DFT results

At the PW91 level, a 2D sheet of TiSeTe (remark: doubtful) shows an electron affinity (EA) of 5.16 eV. At the PET-OMAD-S (machine-learned potential) level, AgCuGa in R3m shows a B$_{0}$ of 109 GPa.